With optB88-vdW, we obtain for tetragonal Zn3Zr12Hf (space group No. 123) a density of states within about 0.4 eV of the Fermi level of 1.075 states/eV per atom.
With DFT (PBEsol), we obtain for a thin film exposing the (001) face of CuPt2 (approx. thickness 11 Å, Ni instead of the outermost Pt) a calculated band gap of 0.00 eV.
Calculations on the point defect In_Sn in monoclinic SnLa2SrO6 (space group No. 14) (site fraction 1/4) with r²SCAN+rVV10 (remark: doubtful: it includes the strain energy of another functional's geometry) yield a substitution energy of 1.48 eV.
Calculations on rhombohedral Zn3Mg2S3Te2 (space group No. 160) with PET-OMAD-S (machine-learned potential) yield a shear modulus (Hill average) of 9.51 GPa, a Young's modulus (Hill average) of 26.95 GPa, an elastic constant C11 of 87.09 GPa, an elastic constant C12 of 44.34 GPa, an elastic constant C13 of 33.74 GPa and an elastic constant C33 of 91.20 GPa.
Calculations on Y2GeO5 (space group C2/c) with vdW-DF-cx+U yield a calculated widest gap near the Fermi level of 4.228 eV and a calculated gap between filled and empty levels of 4.228 eV.
Calculations on the (010) surface of Cd2ZnSeTe2 (space group Cm) (4.4 Å film) with DFT-LDA (remark: doubtful: it includes the strain energy of another functional's geometry) yield a surface energy of 0.40 J/m2.
Calculations on rhombohedral CuCrTi3Te8 (space group No. 160) with DFT (PBEsol) yield a formation energy of -0.50 eV/atom.
With HSE03, we obtain for monoclinic GaInZn2Ag2 (space group No. 6) a volume of 18.3 Å³/atom.
Calculations on Ni4Au2Cu2Ag (space group Cm) with r2SCAN meta-GGA yield a mean distance from Ag to its 12 nearest neighbours of 2.676 Å and a mean distance from Cu to its 12 nearest neighbours of 2.637 Å.
With r2SCAN meta-GGA, we obtain for tetragonal Y4SiGeS2(100) (space group No. 119) (5.6 Å thick) a surface energy of 0.78 J/m2.
With r²SCAN+D3(BJ)-ATM, we obtain for orthorhombic In3Mg2Ca3(010) (space group No. 71) (9.8 Å thick) (remark: doubtful: it includes the strain energy of another functional's geometry) a surface energy of 0.74 J/m2.
With MS1, we obtain for a neutral Au vacancy (site 4 of 4) in Au4CuInSn6 (space group R3) (24-atom cell, from the pure elements) (remark: doubtful: it includes the strain energy of another functional's geometry) a formation energy of 0.97 eV.
Calculations on the neutral point defect Zn_i in trigonal InZnMoF6 (space group No. 149) (27-atom supercell) with DFT (PBEsol) yield a calculated widest gap near the Fermi level of 1.378 eV and a calculated gap between filled and empty levels of 1.378 eV.
Calculations on monoclinic NiPS (space group No. 14) with MACE-MPA-0 (machine-learned potential) yield a bulk modulus of 103 GPa.
Calculations on the (001) surface of SnGe2Si2 (space group C2/m) (11.0 Å film, hydrogen-capped) with DFT (PBEsol) yield an ionization energy of 4.50 eV.
Calculations on the neutral point defect V_Ti (site 3 of 3) in triclinic ordered Hf0.5Ti2.5N2 (space group No. 2) (vs. pure elements, 30 atoms/cell) with PET-OMat-S (machine-learned potential) yield a formation energy of 3.11 eV.
With r2SCAN meta-GGA, we obtain for trigonal LiRbTeCl6 (space group No. 149) a mean electron effective mass of 1.87 m_e.
With PET-OMAD-S (machine-learned potential), we obtain for MgPd2Zn (space group P4/mmm) an elastic constant C44 of 73.70 GPa, a Poisson's ratio (Hill average) of 0.323, a longitudinal speed of sound in a polycrystal of 4.611 km/s, a transverse speed of sound in a polycrystal of 2.360 km/s and an elastic Debye temperature of 321.9 K.
Calculations on the (10-10) surface of CsIBr2 (space group R-3m) (11.1 Å film) with r²SCAN+D4+SOC yield an ionization energy of 5.85 eV.
With r2SCAN meta-GGA, we obtain for a neutral H interstitial in SrYGa (space group P4/nmm) (24-atom cell) (remark: doubtful: the cells may differ in a second way, such as a distortion that only some of them made, so their differences needn't come from the stated change) a largest shift of a host atom of 0.396 Å.
Calculations on rhombohedral V2Nb2PbO11 (space group No. 166) with DFT (PBEsol) yield a volume of 15.0 Å³/atom.
Calculations on Sb substituting for Pt in a sheet of HfSnPtS6 (1 in 4) with r2SCAN meta-GGA yield a lattice constant a of 6.279 Å, a height between the outermost atoms of 2.934 Å, a mean distance from the doped site to its 6 nearest neighbours of 2.588 Å and a change in area per atom of 1.499 %.
Calculations on trigonal AuPdSb2(10-10) (space group No. 164) (11.1 Å thick) with WC (remark: doubtful: it includes the strain energy of another functional's geometry) yield a surface energy of 0.67 J/m2.
With DFT (PBEsol), we obtain for the (11-20) surface of Ir3Co (space group P-6m2) (8.1 Å film) a net magnetic moment of 0.43 μB/atom.
Calculations on HfTiMn4 (space group F-43m) with revTPSS yield a density of states within about 0.4 eV of the Fermi level of 1.094 states/eV per atom, a spin polarisation near the Fermi level of 33.41 % and a largest spin moment on one atom of 1.003 μB.
Calculations on the point defect Ba_Rb in rhombohedral YRbS2 (space group No. 166) (site fraction 1/7) with r2SCAN meta-GGA yield a lattice constant a of 4.068 Å, a lattice constant c of 22.61 Å, a mean distance from the doped site to its 6 nearest neighbours of 3.220 Å and a change in volume per atom of -1.457 %.
Calculations on cubic InVF3 (space group No. 221) with r2SCAN meta-GGA yield a lattice constant a of 4.175 Å.
Calculations on monoclinic Cu7Rh3(110) (space group No. 12) (7.0 Å thick) with PET-MAD-S 1.6 (machine-learned potential) yield a surface energy of 2.09 J/m2.
Calculations on the point defect N_C in hexagonal carbon (space group No. 191) (site fraction 1/36) with SCC-DFTB+LJ (tight binding) (remark: doubtful) yield a net spin moment of the cell of 0.000 μB and a largest spin moment on one atom of 0.000 μB.
Calculations on hexagonal MoTaN2 (space group No. 187) with DFT (PBEsol) yield a formation energy of -0.86 eV/atom.
With BLYP, we obtain for tetragonal PdRb2H4 (space group No. 136) a bulk modulus of 11 GPa.
With r²SCAN+SOC, we obtain for the point defect Sc_Ni (14-fold site) in rhombohedral Ni4Ti3 (space group No. 148) (site fraction 1/16) a density of states within about 0.4 eV of the Fermi level of 0.935 states/eV per atom.